Simulation summary

Calculations on Mn2Cr3FeO8 (R-3m) with r²SCANh yield a calculated largest energy gap near the Fermi level of 1.954 eV, a calculated gap between the highest occupied and lowest unoccupied levels of 1.954 eV and a maximum local spin moment of 4.149 μ_B.
Calculations on Hf_V in monoclinic VAg₂PO₆ (C2/m) (on 1 of 4 sublattice sites) with hybrid DFT (HSE06) (remark: doubtful) yield a calculated largest energy gap near the Fermi level of 1.719 eV.
Calculations on In2TiF6 (C2/m) with HISS yield a calculated largest energy gap near the Fermi level of 2.418 eV and a calculated gap between the highest occupied and lowest unoccupied levels of 2.418 eV.
Calculations on Se_Cl (1-fold site) in diaboleite (H₄Pb₂CuO₄Cl₂) (on 1 of 4 sublattice sites) with hybrid DFT (HSE06) yield a calculated largest energy gap near the Fermi level of 1.014 eV, a calculated gap between the highest occupied and lowest unoccupied levels of 0.873 eV, a total spin magnetic moment of the cell of 3 μ_B and a maximum local spin moment of 0.808 μ_B.